r²SCAN with HSE06 band edges run on Mg4ZnO5 in C2/m, substitutional F impurity at the O site (F_O), site 4i at 0.4 0 0.1 (remark: further charges may be stable) finished: trap level Et − Ev (+/-) = 5.24 eV, trap depth Ec − Et (+/-) = 0.16 eV
r2SCAN run on NaIO2F2 in Cmcm, (111)-oriented surface, outermost layer half a plane of NaF2, subsurface O finished: vertical relaxation of surface sodium (negative towards the centre of the slab) = -0.70 Å
HSE06 run on monoclinic HfO2 in P21/c, La on Hf's site next to Ta on Hf's site (remark: the host may rearrange around La_Hf–Ta_Hf(+2); the host may rearrange around La_Hf(+1)) finished: association energy for La_Hf^• + Ta_Hf^• ⇌ (La_Hf-Ta_Hf)^•• (isolated defects minus complex) = 0.07 eV
r²SCAN with HSE06 band edges run on GeSiO4 in P3121, interstitial H atom (H_i) finished: trap level Et − Ev (+/-) = 4.63 eV, trap depth Ec − Et (+/-) = 1.88 eV
r2SCAN run on AuV2S4 in Imm2, (031)-oriented surface, outermost layer S, subsurface S and V, from the bulk band edges finished: electron affinity (EA) = 5.55 eV
r²SCAN+U run on CaV0.5Al1.5O4 in Pnma, random alloy finished: enthalpy of formation = -3.23 eV per atom
r²SCAN+rVV10 run on Bi3InSn2Se8 in C2/m, (20-1)-oriented surface, outermost layer half a plane of Bi, subsurface Sn finished: surface energy γ = 0.37 J m⁻²
r2SCAN run on NiAs-type MoN in P63/mmc, (0001) surface, ending in half a plane of N over Mo finished: vertical relaxation of surface nitrogen (negative towards the centre of the slab) = -0.28 Å